Computed values

- Sr2AuO2I (R-3m, #166): HSE06 calculated direct gap Eg,dir 3.750 eV
- Sr4CaSnS6 (C2/m, #12): PBEsol+D3 calculated direct gap Eg,dir 2.450 eV